Calculated properties

r2SCAN run on tetragonal Zn₅La₂Si₃ (P4̄m2) finished: plasma frequency = 2.69 eV, rms Fermi velocity = 4.04 ×10⁵ m/s, resistivity times mean free path = 30.0 ×10⁻¹⁶ Ω m², lowest plasma frequency = 2.33 eV, highest plasma frequency = 2.85 eV, resistivity times mean free path along best axis = 26.7 ×10⁻¹⁶ Ω m²
r²SCAN+rVV10 run on orthorhombic ZnCeTlTe₃ (Cmcm) finished: electron density of states mass = 15 m_e, effective density of conduction states at 300 K = 1.5e+21 per cm³, distance to the next conduction band of its spin = 0.00 eV, hole density of states mass = 29 m_e, effective density of valence states at 300 K = 3.9e+21 per cm³, distance to the next valence band of its spin = 0.00 eV